When 1T-S$_2$Ta (-2% [11$\bar{2}$0] uniaxial strain) is calculated with OFR2, the D(E) averaged from about 0.2 eV below to about 0.2 eV above E$_F$ is 0.498 states/eV per atom and the average v$_F$ is 5.307 10⁵ m/s.